Computed values

TaHfSi [I4/mmm, #139] was studied in hybrid DFT (HSE06), where its average DOS within approximately ±0.2 eV of the Fermi level equals 0.324 states/eV per atom.